First-principles data

Within r²SCAN, hexagonal Zr5Ir3Si in P63/mcm is found to have a mass density of 10.47 g/cc, an energy relative to competing phases of 179 meV/atom, a cohesive energy of the solid of 6.80 eV per atom and a D(EF) of 0.83 per eV per atom.